formula	system	functional	remark	result
hydrogen interstitial (H_i) in a-In-Ga-Zn-O with In:Ga:Zn = 1:4:1	charge +1, hydroxyl configuration, O coordinated to Ga at 1.85 Å and In at 2.11 Å, second-nearest O to H at 1.56 Å	DFT (r2SCAN)	a learned potential made the glass; this method's wavenumbers just missed their lab check	harmonic O-H stretch wavenumber 2677 cm-1; O-H bond length 1.019 Å; Bader charge of H 0.63 e
amorphous 1:1:4 indium-gallium-zinc oxide	mean spectrum of 32 random O atoms, defects: none, broadening: 1 eV, energy calibration: ZnO peak (expt.)	r²SCAN with half a core hole	such values missed their lab check; a learned potential made the glass	onset of the O K-edge absorption (where the cross-section reaches 0.25 Mb) 531.89 eV; centroid of the O K-edge absorption (over 528 to 548 eV) 538.81 eV; peak energy of the O K-edge absorption (the only peak) 537.0 eV
cerium-doped R3m InGaZnO₄ with a dopant concentration of 1.4×10²¹ cm⁻³ (11.1% of the gallium sites)	crystal with separate Ga and Zn layers, neutral dopants in a periodic supercell, undoped r2SCAN lattice parameters, without SOC	LAK on r²SCAN geometries	not checked against measurements; dopant states pin the Fermi level, so the carrier count is an estimate	mean energy of the second-lowest majority-spin Ce f level in the conduction band (above the valence band edge) 3.93 eV; bottom of the second-lowest majority-spin Ce f level in the conduction band (above the valence band edge) 3.78 eV; top of the second-lowest majority-spin Ce f level in the conduction band (above the valence band edge) 4.20 eV; filling of the second-lowest majority-spin Ce f level in the conduction band 0.0 %; share on Ce of the second-lowest majority-spin Ce f level in the conduction band 90 %
O vacancy near the interface of the (001) face of monoclinic HfO₂ on amorphous SiO₂	2-coordinated site (all Si) in amorphous SiO₂, 6.2 Å away from interface 2	DFT (r2SCAN)	one site in one model; a metastable level in HSE06; includes a wider rearrangement of the stack; the same calculation in HSE06 missed its lab check	transition level above valence band of monoclinic HfO2 (+1/0) 1.46 eV